Calculated properties

We ran rSCAN on 4H-zinc(II) sulfide (P6₃mc, hexagonal) (started as P63mc (form 2)) and found that its calculated minimum vertical band gap is 2.673 eV. Experimentally, it has a band gap of 3.85 eV (4H).
We ran DFT-PBE on rhombohedral KPd₂O₃ (R3̄m, rhombohedral) (+1% biaxial strain in the (0001) plane, other dimensions held) and found that its calculated minimum vertical band gap is 0.532 eV.